Calculated properties

Within G₀W₀@HSE06 with spin-orbit coupling, ordered Hg0.5Cd0.5Te (space group #65) (start: HSE06) is found to have a G0W0 class margin of 0.76 eV and a signed inversion gap at the G0W0 level (negative when bands are inverted) of 0.76 eV.
Within G₀W₀@HSE06 with spin-orbit coupling, CaPb3TeS3 (space group #221) (start: HSE06) is found to have a G0W0 class margin of 0.15 eV and a signed inversion gap at the G0W0 level (negative when bands are inverted) of 0.15 eV.